formula	symmetry	theory	result
Cd4P6ICl	C2	GGA-PBE	ρ 4.589 g/cm3; mean nearest-neighbor separation 2.450 Å; cell length a 8.256 Å; unit cell dimension b 9.303 Å; c 7.632 Å; ∠(a, c) of the conventional cell 99.94 °
MgZn2Cd3O6	#8	GGA-PBE	ρ 5.658 g/cm3; mean nearest-neighbor separation 2.047 Å; cell length a 12.76 Å; unit cell dimension b 3.428 Å; c 8.145 Å; ∠(a, c) of the conventional cell 104.3 °
ScInAlBP4	Cm	GGA-PBEsol	ρ 3.693 g/cm3; mean nearest-neighbor separation 2.209 Å; cell length a 13.15 Å; unit cell dimension b 3.618 Å; c 6.285 Å; ∠(a, c) of the conventional cell 104.8 °
Nb4C3N2	C2/m	GGA-PBE	ρ 6.340 g/cm3; mean nearest-neighbor separation 2.075 Å; cell length a 10.41 Å; unit cell dimension b 4.118 Å; c 7.146 Å; ∠(a, c) of the conventional cell 131.8 °
In8PN3As4	#160	GGA-PBEsol	ρ 5.937 g/cm3; mean nearest-neighbor separation 2.331 Å; cell length a 7.918 Å; c 19.95 Å; average bond length from P to its 4 closest atoms 2.536 Å; average bond length from N to its 4 closest atoms 2.270 Å
MoMnCo2P2	#31	GGA-PBEsol	ρ 8.050 g/cm3; mean nearest-neighbor separation 2.259 Å; cell length a 3.540 Å; unit cell dimension b 5.793 Å; c 6.652 Å; average bond length from Mo to its 13 closest atoms 2.652 Å
Y3GaO6	R3	GGA-PBEsol	ρ 5.548 g/cm3; mean nearest-neighbor separation 2.087 Å; cell length a 5.572 Å; c 14.44 Å; average bond length from Y to its 6 closest atoms 2.273 Å; average bond length from Ga to its 6 closest atoms 2.044 Å
PbScAlSnO6	#146	r²SCAN	ρ 6.805 g/cm3; mean nearest-neighbor separation 2.027 Å; cell length a 5.359 Å; c 14.54 Å; average bond length from Al to its 6 closest atoms 1.965 Å; average bond length from Sc to its 6 closest atoms 2.151 Å